Computed values

| Formula | System | Theory | Mean length of the stretching bonds [Å] | Cartesian force constant between the bond's two atoms (along the bond) [eV/Å²] |
|---|---|---|---|---|
| alpha-cristobalite SiO2 (101) surface carrying 4.9 × 10¹⁴ single silanols/cm² | band of the O-H stretch of OH bonded to Hf and Si (one mode per cell) at the reacting site before the step Hf-O-H* + Zr(NMe2)4 → Hf-O-Zr(NMe2)3* + HNMe2 (earlier: HfCl4 binds at O-H and loses Cl as HCl, then H2O replaces the grafted group's Cl with OH, releasing HCl (three times)), 1.6 nm² per periodic cell | r2SCAN+rVV10 | 0.969 | 46.2 |